HSE06 on r2SCAN+rVV10 geometries run on the 180° domain wall on (010) in polar orthorhombic (Pca21) HfO2, with the tetragonal pattern reversed and the polar layers in register, which is locally Pbca (remark: not checked against measurements) finished: γDW = -20.8 mJ/m²